Calculated properties

r2SCAN + SOC gives Zr4FeAg (P4/mcc) an orbital moments (spins along c, Fe) of 0.018 μB and an orbital moments (spins along a, Fe) of 0.020 μB.
r2SCAN+U gives CuZnIrO4 (Imma) a field gradient Vzz (Ir) of -18.0 ×10²¹ V/m², a field gradient's asymmetry (Ir) of 0.67, a quadrupole coupling size (Ir) of 355 MHz and a highest NQR line (Ir) of 190 MHz.
r2SCAN with HSE06 band edges gives a titanium substitutional on niobium in Ba3Nb2O2(PO4)4 (P-1) (growth conditions most conducive to defect formation) a formation energy with Fermi level at valence band top (charge 0) of 1.67 eV and a formation energy with Fermi level at valence band top (charge -1) of 3.21 eV.
r2SCAN+U+rVV10 gives Co3TeO8 (C2/m) a mean Bader basin volume (Co) of 7.2 Å³, a mean Bader basin volume (Te) of 8.9 Å³ and a mean Bader basin volume (O) of 12.0 Å³.
r2SCAN+rVV10 gives La6Os2PtBr3 (C2/m) a field gradient Vzz (Os) of -17.5 ×10²¹ V/m², a field gradient's asymmetry (Os) of 0.01, a quadrupole coupling size (Os) of 364 MHz and a highest NQR line (Os) of 182 MHz.
r2SCAN with HSE06 band edges predicts that oxygen on the nitrogen site in Ba2CaC6O6N6 (R-3) (μ_i fixed by the host's decomposition phases) has a formation energy with Fermi level in mid gap of 1.58 eV.
r2SCAN gives CaRuIrGa2 (P4/nmm) a quadrupole coupling size (Ru) of 14.6 MHz, a highest NQR line (Ru) of 4.38 MHz, a field gradient Vzz (Ir) of -14.5 ×10²¹ V/m², a field gradient's asymmetry (Ir) of 0.00, a quadrupole coupling size (Ir) of 286 MHz and a highest NQR line (Ir) of 143 MHz.
r2SCAN+U+rVV10 predicts that MnAuBr6 (C2/m) has a field gradient Vzz (Mn) of -1.32 ×10²¹ V/m², a field gradient's asymmetry (Mn) of 0.61, a quadrupole coupling size (Mn) of 10.5 MHz, a highest NQR line (Mn) of 2.97 MHz, a field gradient Vzz (Au) of 4.64 ×10²¹ V/m² and a field gradient's asymmetry (Au) of 0.10.
r2SCAN+rVV10 predicts that Fm-3m MgO(100) on P-43m Cu3NbSe4(100) has a work of separation of 0.52 J/m² and an interface dipole of -1.38 eV.
r2SCAN with HSE06 band edges gives Ba on Zr's site in cubic BaZrO3 (Pm-3m) (in the growth that favours it most) (remark: further charges may be stable) a formation energy with Fermi level in mid gap of 2.53 eV.
r2SCAN gives the 193Ir Mössbauer spectrum of La2IrPt3As4 (P-4m2) a quadrupole splitting (Ir) of -2.98 mm/s, a field gradient Vzz (Ir) of -19.3 ×10²¹ V/m² and a field gradient's asymmetry (Ir) of 0.00.
r2SCAN+rVV10 with HSE06 band edges gives Pbca PdSe2(001) deposited on Pnma LaYO3(100) (remark: this method missed its lab check) a conduction offset (film less substrate) of -3.63 eV.
r2SCAN + SOC predicts that Ti6FeRu (I4/mmm) has an orbital moments (spins along [0 1 −0.07], Fe) of 0.019 μB and an orbital moments (spins along [023], Fe) of 0.019 μB.
r2SCAN with HSE06 band edges gives a potassium substitutional on barium in BaTi5O11 (P21/c) (growth conditions most conducive to defect formation) a formation energy with Fermi level at valence band top (charge +2) of -0.78 eV.
r2SCAN with HSE06 band edges predicts that interstitial K in anatase TiO2 (I41/amd) has a transition level above valence band (+1/0) of 3.63 eV and a transition level below conduction band (+1/0) of 0.00 eV.
r2SCAN predicts that NaPb2IO6 (P21/c) has a rms displacement along one axis at 298 K (Na) of 0.108 Å, a rms displacement along one axis at 298 K (Pb) of 0.113 Å, a rms displacement along one axis at 298 K (I) of 0.074 Å and a rms displacement along one axis at 298 K (O) of 0.120 Å.
r2SCAN+rVV10 gives Cs2HgSe2 (Pbam) a quadrupole coupling size (Hg) of 677 MHz and a highest NQR line (Hg) of 339 MHz.
r2SCAN gives Ba3Sr2In2 (R-3m) a quadrupole coupling size (In) of 8.78 MHz and a highest NQR line (In) of 1.46 MHz.
HSE06 + SOC gives holes in the valence band of Ca2GaTaO6 (P21/c) (remark: The holes are so heavy that they may hop rather than move in bands, which the calculation assumes) a Seebeck coefficient at 900 K (doping 1e+18 per cm³) of 932 μV/K, a Seebeck coefficient at 900 K (doping 1e+19 per cm³) of 734 μV/K, a Seebeck coefficient at 900 K (doping 1e+20 per cm³) of 535 μV/K and a Seebeck coefficient at 900 K (doping 1e+21 per cm³) of 339 μV/K.
r2SCAN gives Au-197 Mossbauer data on LaAuSn2 (P21/m) a quadrupole splitting (Au) of -1.86 mm/s, a field gradient Vzz (Au) of -17.2 ×10²¹ V/m² and a field gradient's asymmetry (Au) of 0.35.
r2SCAN with HSE06 band edges predicts that a gallium substitutional on dysprosium in Dy2O3 (Ia-3) (8a (0, 0, 0), allowed μ_i giving the lowest defect ΔH_f) has a formation energy with Fermi level at valence band top (charge +2) of 0.53 eV.
r2SCAN + SOC predicts that Mn5Sb (Cmmm) has a magnetic anisotropy constant of 0.22 MJ/m³, a magnetic anisotropy energy of 0.025 meV per magnetic atom, a magnetic anisotropy field of 1.4 T, a magnetic hardness parameter of 1.33 and a bound on the energy product of 30 kJ/m³.
r2SCAN gives Fe6Al5Ge (P2/m) an elastic constant (C11) of 248 GPa, an elastic constant (C12) of 78.5 GPa, an elastic constant (C13) of 75.6 GPa, an elastic constant (C22) of 298 GPa, an elastic constant (C23) of 67.5 GPa and an elastic constant (C33) of 271 GPa.
r2SCAN+rVV10 gives Au-197 Mossbauer data on YAuGeTe3 (Cmcm) a quadrupole splitting (Au) of -0.32 mm/s, a field gradient Vzz (Au) of -2.87 ×10²¹ V/m² and a field gradient's asymmetry (Au) of 0.63.